Simulation summary

HSE06 run on CuSeCN in R3m finished: volume = 20.5 Å³/atom
r2SCAN run on Al2C2NTi5 in R-3m finished: shear modulus = 132 GPa, Young's modulus = 313 GPa
r2SCAN+U run on gamma-CuMoO4 in P-1 finished: highest vibration at Γ, without the longitudinal shift = 981 cm⁻¹
anisotropic Eliashberg theory in r2SCAN run on BaNaNb2O6 in P4/mmm finished: superconducting temperature by anisotropic Eliashberg theory in r2SCAN, with any correction for spin-orbit coupling = 0.0 K
r2SCAN+U run on Dy2MnO6Tc in P2_1/c finished: density = 8.02 g/cm³, energy above competing phases = -8 meV/atom
HSE06 run on PbSn3O8 in P3221 finished: calculated band gap = 3.03 eV
Boltzmann equation in r2SCAN+rVV10, with S's mass set to 79 run on CdGa4SSb4 in R3m, temperature: 300, mass of: S, mass: 79.0 finished: mean lattice thermal conductivity at 300 K by the Boltzmann equation in r2SCAN, with one element's mass changed = 10.32 W/(m K), lattice thermal conductivity in its best direction at 300 K by the Boltzmann equation in r2SCAN, with one element's mass changed = 11.74 W/(m K), lattice thermal conductivity in its worst direction at 300 K by the Boltzmann equation in r2SCAN, with one element's mass changed = 7.49 W/(m K), ratio of the best direction's lattice thermal conductivity to the worst's at 300 K by the Boltzmann equation in r2SCAN, with one element's mass changed = 1.57, mean lattice thermal conductivity with one isotope of each element at 300 K by the Boltzmann equation in r2SCAN, with one element's mass changed = 10.50 W/(m K), mean width of the phonons, as a share of their frequency, at 300 K by the Boltzmann equation in r2SCAN, with one element's mass changed = 0.85 %
r2SCAN+rVV10, from the Fermi surface run on InPdZn in Pnma finished: mean plasma frequency = 6.48 eV
r2SCAN run on OsPt3Si4 in Pm finished: density = 12.45 g/cm³, energy above competing phases = -8 meV/atom, cohesive energy = 6.13 eV/atom, states at Fermi level = 0.17 per eV per atom
HSE06 run on As2Cd in I4_122, temperature: 300 finished: lattice thermal conductivity along c at 300 K by the Boltzmann equation in HSE06 = 4.96 W/(m K)
r2SCAN+rVV10 run on CoK5O2Se in P4/mmm finished: density = 2.53 g/cm³, energy above competing phases = -16 meV/atom, cohesive energy = 3.27 eV/atom
r2SCAN run on Nb2O8ZnZr in C2/c, temperature: 300 finished: lattice thermal conductivity along c at 300 K by the Boltzmann equation in r2SCAN = 3.18 W/(m K)
r2SCAN run on (130)-oriented BaCdGa4O8 surface in Imm2 finished: surface energy = 1.31 J/m2
r2SCAN+U run on Ca4CoO6 in R-3c finished: calculated least direct gap = 1.82 eV
HSE06 run on C2Cs2Pd in P-3m1 finished: calculated least direct gap = 2.61 eV
r2SCAN, with independent particles run on Co2Ge in Pnma finished: film's extinction coefficient k at 365 nm = 2.11, film's refractive index n at 365 nm = 2.18
r2SCAN run on (21-30)-oriented BaCeN2 surface in P6_3/mmc finished: surface energy = 0.75 J/m2
Meep, on r2SCAN+U with the gap of HSE06 run on Li4Co3Sn3Nb2O16 in Cm finished: wire-grid extinction ratio at 193 nm = 27.9 dB, wire-grid transmittance at 193 nm = 31 %
r2SCAN with the gap of HSE06, with independent particles run on GeO3Sr in P2_1/c finished: film's extinction coefficient k at 193 nm = 0.17, film's refractive index n at 193 nm = 2.07
r2SCAN+rVV10 run on SiTe2Y3 in Immm finished: bulk modulus = 67 GPa
AMSET, without screening, in r2SCAN with spin-orbit coupling run on ottemannite S3Sn2, temperature: 600, carriers: electrons, doping: 19 finished: mobility of electrons at 600 K by AMSET = 12 cm²/(V s), Seebeck coefficient with 10¹⁹ electrons per cm³ at 600 K by AMSET = -466 μV/K, peak power factor with electrons at 600 K by AMSET = 15.5 μW/(cm K²)
HSE06 run on AsGe2P3Zn2 in C2 finished: energy of formation = -0.26 eV/atom
r2SCAN+rVV10 run on (010)-oriented P2Sr surface in P2_1/c (remark: may be polar) finished: surface energy = 0.94 J/m2
r2SCAN run on TaNb2VTe8 in P-3m1 finished: share of sunlight that a flat surface absorbs = 59 %, transmittance of daylight through a film 10 nm thick = 49 %, plasmonic quality −ε1/ε2 at 633 nm = 0.00, reflectance at 633 nm = 39 %, mean ε2 of the transitions between bands from 800 to 2500 nm = 14.8, mean absorption of a small sphere in water from 700 to 1350 nm = 6.5 μm² per μm³
r2SCAN run on (221)-oriented CrRh3 surface in Pm-3m finished: surface energy = 2.41 J/m2
perturbation theory (r2SCAN) run on Mg2SSe in P-4m2 finished: electronic permittivity, as AMSET was given it = 4.0
r2SCAN run on Y3As2Se in Immm finished: root-mean-square Fermi velocity = 8.04 10⁵ m/s, plasma frequency along a = 3.97 eV, plasma frequency along b = 4.39 eV, plasma frequency along c = 4.20 eV
r2SCAN, from the optical spectrum run on Ca7O2Sb3 in I4/mmm finished: plasma energy of the free electrons = 2.01 eV
perturbation theory (r2SCAN) run on Nb2Ni3Se8 in Pbam finished: electronic permittivity, as AMSET was given it = 16.4
r2SCAN+U run on stoiberite (Cu5O10V2) finished: net moment = 0.00 μB/atom
r2SCAN+rVV10 run on CoLa4 in I4_1/amd finished: calculated band gap = 0.00 eV
r2SCAN run on Ag3ClSe4 in R3m finished: net moment = 0.00 μB/atom